| compound | system | method | remark | ¹⁷O quadrupolar coupling constant C_Q [MHz] |
|---|---|---|---|---|
| amorphous phase of InGaZnO4 (3 K/ps quench) | O atom (bonded to 4 Zn; 3.04 Å from the defect) at interstitial H (charge -1; as H on metal; nearest metals Zn at 1.6 Å, Zn at 1.7 Å, Ga at 2.7 Å, In at 2.9 Å and In at 3.3 Å) | LAK on r2SCAN geometries | such values missed their lab check; a learned potential made the glass; usually not the lowest form at this charge | 1.13 |